Calculated properties

## monoclinic PdAuSn6Sb2 (C2), (1 0 0) slab, 17.4 Å thin film
DFT-LDA results
calculated band gap: 0.00 eV

## La2YGa6 (R-3m)
BEEF-vdW results
calculated band gap: 0.00 eV

## matlockite-type BaFI (P4/nmm), (100) surface, 9.2 Å film
GGA-PBEsol results
IP: 5.22 eV

## K4FeOsRu2O12 (R3m)
GGA-PBEsol results
remark: doubtful
DOS within ~0.4 eV of EF: 0.381 states/eV per atom
degree of spin polarisation around EF: -9.85 %
largest local magnetic moment (spin contribution): 3.625 μ_B
excess enthalpy over a mechanical mixture of R-3m K2FeRuO6 and R-3m K2OsRuO6: -39.20 meV/atom

## cubic WCr3 (Fm-3m), neutral oxygen interstitial defect, 32-atom supercell
r²SCAN results
remark: doubtful: a missing or small moment may come from starting with too little spin, or none
DOS within ~0.4 eV of EF: 0.718 states/eV per atom

## monoclinic In4Al2N5As (Cm), neutral arsenic antisite on the indium site (site 3 of 4), 36-atom supercell, elemental reference states
PET-OMat-S (machine-learned potential) results
ΔEf: 1.67 eV

## trigonal TiO2 (titania) (P3_121)
HSEsol results
calculated widest DOS gap near the Fermi level EF: 4.961 eV
calculated ε(lowest unoccupied) − ε(highest occupied): 4.961 eV
measured: TiO2 (anatase, I41/amd): band gap = 3.3 eV (approximate value)

## tetragonal FeIn2O4 (I4_1/amd), antimony-for-iron substitution, 1-in-4 replacement
GGA-PBEsol results
substitution energy E_sub: 0.99 eV